Computed values

compound	symmetry	theory	hole mass (along c) [m_e]	hole mass (along a) [m_e]	hole mass (along b) [m_e]
C4H6N2O3	P212121	r²SCAN+rVV10	3.8	18	22